DFT results

Task: estimate the PBEsol+DMFT result for LiNbPt₂ (P4/mmm).
Answer: largest screened d-shell local moment in the paramagnetic phase 0.110 μ_B, maximum equal-time d-shell moment 1.724 μ_B and quasiparticle mass renormalization 1.072